DFT results

oxygen vacancy with an added hydrogen atom near the interface of amorphous Al<sub>2</sub>O<sub>3</sub> deposited on β-Ga<sub>2</sub>O<sub>3</sub>(-201), 3.3 Å inside β-phase Ga<sub>2</sub>O<sub>3</sub> from interface #1 by TASK (remark: one site in one model; shallow levels aren't counted; the passivant doesn't stay bonded at the defect) -> thermodynamically stable charge state with Fermi level at the valence band edge of β-Ga<sub>2</sub>O<sub>3</sub> 3 e, equilibrium charge state for E<sub>F</sub> at E<sub>C</sub> of β-Ga<sub>2</sub>O<sub>3</sub> 1 e
missing O atom near the interface of noncrystalline SiO<sub>2</sub> with the β-Ga<sub>2</sub>O<sub>3</sub>(010) surface, a-SiO<sub>2</sub> side, 1.5 Å from interface 1, site with 2 Si nearest neighbors by HSE06 (remark: one site in one model; shallow levels aren't counted; includes a wider rearrangement of the stack) -> thermodynamically stable charge state with Fermi level at the valence band edge of β-Ga<sub>2</sub>O<sub>3</sub> 2 e, equilibrium charge state for E<sub>F</sub> at E<sub>C</sub> of β-Ga<sub>2</sub>O<sub>3</sub> 0.00 e